Simulation summary

Te on the P site in zincblende BP in No. 216 (chemical potentials referenced to the elemental phases) was studied in r2SCAN with HSE06 band edges (remark: not checked against measurements), where its formation energy ΔEf with the Fermi level at the center of the bandgap equals 3.31 eV and its defect charge state q (EF at midgap) equals 1 e.
the 2nd intermediate of F⁻ cleaving the Si–N bond of SiF3–N(SiH3)2 (cluster model, silicon nitride) in aqueous solution (6 further explicit waters, etchant at 1 mol/L, associative path; at this point: adduct) was studied in B3LYP-D4/C-PCM, where its d(Si–N) for the bond to the leaving group equals 1.814 Å, its internuclear separation R(Si–O) of the new bond equals 1.911 Å and its angle between the newly formed bond and the leaving-group bond equals 90 degrees.
Be on Ni's site in NiSi2 in Fm-3m (rich limits set by the pure elements or spontaneous vacancies, ignoring other compounds) was studied in r2SCAN (remark: not checked against measurements), where its Be impurity formation energy in the Ni-rich limit, referenced to bulk Be equals 1.60 eV and its Be impurity formation energy in the Si-rich limit, referenced to bulk Be equals 1.26 eV.
Mo_i in amorphous TeO2 (charge state +5, EF at midgap, averaged over the lowest-energy site of each cell) was studied in HSE06 on r2SCAN geometries (remark: not checked against measurements; a learned potential made the glass), where its formation energy with μ_Mo set to the energy of an isolated Mo atom equals -6.48 eV.
Within r2SCAN+rVV10//rev-vdW-DF2, an adlayer of atomic P on Al-terminated NiAl(100) (1.0 nm² cell) (remark: not checked against measurements) is found to have a mean reaction energy per adsorbate for forming the adlayer from PH3(g) and H2(g), at 1.0 nm⁻² of -2.14 eV, a mean reaction energy per adsorbate for forming the adlayer from PH3(g) and H2(g), at 4.0 nm⁻² of -1.84 eV, a mean reaction energy per adsorbate for forming the adlayer from PH3(g) and H2(g), at 6.0 nm⁻² of -1.45 eV, a mean reaction energy per adsorbate for forming the adlayer from PH3(g) and H2(g), at 10.0 nm⁻² of -0.91 eV, a mean reaction energy per adsorbate for forming the adlayer from PH3(g) and H2(g), at 12.1 nm⁻² of -0.78 eV and a mean reaction energy per adsorbate for forming the adlayer from PH3(g) and H2(g), at 13.1 nm⁻² of -0.69 eV.
Within optB88-vdW//rev-vdW-DF2, the reaction ScCp2Cl* → ScCp2* + Cl* on Al/Sc-terminated Al3Sc(111) precovered with 6.9 CH3 per nm² (2.03 nm² cell) (remark: the same calculation in rev-vdW-DF2 missed its lab check on clean surfaces' barriers) is found to have an ETS − EIS, with the adsorbed reactant as initial state of 1.09 eV and a transition-state energy relative to the gas-phase reactant of 0.09 eV.
Within binary-encounter-Bethe (BEB) theory on G0W0 levels//ωB97X-D3(BJ), gaseous ZnCl2(AsH3) (name: (arsine)dichlorozinc) (remark: not checked against measurements) is found to have an electron kinetic energy at the ionisation cross-section peak (E_peak) of 70 eV.
Within RPBE ΔSCF on r2SCAN+rVV10 geometries, a surface Pt atom (bonded to 9 Pt, and to C and W of the adsorbate; 0.2 Å above the adsorbate-free surface's top heavy atom) beside the adsorbed product of the step W(CO)5* → W(CO)4* + CO* (earlier: W(CO)6 dissociates at its bond to CO) on pristine platinum (111) substrate (areal coverage of 0.94 per square nanometer) (remark: its lab check passed, but had no case like this; the program warned about the relaxation's electronic state; the product may have lower forms) is found to have a Pt 4f7/2 BE (vs. EF, one-point calibration to experiment) of 71.09 eV and an EB(Pt 4f7/2) − EB(substrate Pt 4f7/2) of 0.02 eV.
Within r2SCAN+rVV10, the reaction O-H* + BMe3 → O-BMe2* + CH4 (first ligand exchange) on hydroxylated α-Al2O3(0001), with 15.3 bridging OH per nm² (1.37 nm² cell) is found to have a shift in the cell's dipole toward the vacuum after the step and purge of any gaseous product, referenced to the pre-step surface of -0.16 e Å.
Within r2SCAN+rVV10, Ti(OiPr)4 adsorbed on bare rutile TiO2(110) (molecular adsorption, coverage 0.65 nm⁻²) (remark: at best metastable, as a reacted form is lower in r2SCAN+rVV10) is found to have a deformation energy of the surface of 0.71 eV, an adsorbate distortion energy of 0.68 eV, an adsorbate-surface interaction energy relative to the deformed fragments of -4.05 eV and an E_ads,nl (nonlocal dispersion part of the adsorption energy) of -1.13 eV.
a substitutional H on an O site in amorphous indium tungsten oxide (In/W = 5/1) (mean of 3 sites, each with 3 In nearest neighbours) was studied in HSE06 (remark: a learned potential made the glass; not checked against measurements; in r2SCAN it would probably ionise first at some sites), where its lowest saddle-point energy relative to the metal-bound H state for a single hop to a hydroxyl, q = +1 equals 1.03 eV.
Within r2SCAN, B on the Ga site paired with a H interstitial defect in zincblende GaAs in No. 216 (charge +1, Cs symmetry, local vibrational mode: the 3rd highest of 6) (remark: the structure may be metastable in r2SCAN) is found to have a wave number within the harmonic approximation of 522 1/cm, a harmonic vibrational frequency (64-site supercell, single k-point) of 512 1/cm and a mode wavenumber in the harmonic approximation (defect B as B-10 rather than B-11) of 546 1/cm.
Within r2SCAN, an As-site vacancy paired with a H interstitial defect in B3 AlAs (charge 0, C2v symmetry, local vibrational mode: the highest of 7, an asymmetric Al-H-Al stretch) (remark: the cell may be too small; may depend on the cell's size and k-points; rough, as the stretch pulls hard on its neighbours) is found to have a change in harmonic wavenumber upon deuteration at the defect's H site of -316.3 1/cm and a H/D wavenumber ratio in the harmonic approximation on deuteration of the defect of 1.404.
An O atom (neighbours Ga at 1.85 Å (which has 3 O), In at 2.04 Å (6 O), In at 2.28 Å (6 O); 3.04 Å from the defect) at an O vacancy holding one H (charge 0; as H on metal; the missing O was bonded to 2 In, 1 Ga and 1 Zn; nearest metals Zn at 1.9 Å, Ga at 2.0 Å, In at 2.5 Å, In at 3.0 Å and In at 3.6 Å) in amorphous In-Ga-Zn oxide (In:Ga:Zn = 3:2:1) was studied in HSE06 on r2SCAN geometries (remark: a learned potential made the glass; it may ionize in a larger cell; this form is never the stable one in HSE06), where its Ns↑ − Ns↓ in the atom's PAW sphere equals 0.008 electrons and its p-projected spin density integrated over the atomic PAW sphere equals 0.034 electrons.
Within optB86b-vdW on r2SCAN geometries, Ta on the Ti site in TiSi in No. 62 (remark: not checked against measurements) is found to have a defect formation energy of dissolved Ta, chemical potentials fixed by bulk Ta and bulk Ti of 0.55 eV.
Within rev-vdW-DF2, the reaction SiH3CH3* → SiH2CH3* + H* on Si-terminated IrSi(011) (axes b < a < c) precovered with 7.6 Si per nm² (1.57 nm² cell) (remark: not checked against measurements) is found to have a reaction energy relative to isolated adsorbed species, without coadsorbate interactions of -0.89 eV.